Formula  System  Functional  Remark  log10(net TOF / s⁻¹) at 150 °C, without competing reactions  log10(net TOF / s⁻¹) at 250 °C, without competing reactions  log10(net TOF / s⁻¹) at 350 °C, without competing reactions
α-cristobalite SiO2(101) with 4.9 single silanols per nm²  reaction O-H* + Ru(EtCp)2 → O-Ru(EtCp)* + EtCpH (Ru(EtCp)2 = bis(ethylcyclopentadienyl)ruthenium) at a full inhibitor layer of (dimethylamino)trimethylsilane (bound by SiMe3(NMe2) + H* → SiC3H9* + C2H7N; 2.5 per nm²), 1.63 nm² cell, gas at 10 Pa  transition-state theory on optB88-vdW//r2SCAN+rVV10  not checked against measurements; a higher saddle may lie on the way; with estimated vibrations  -38.2  -31.6  -27.0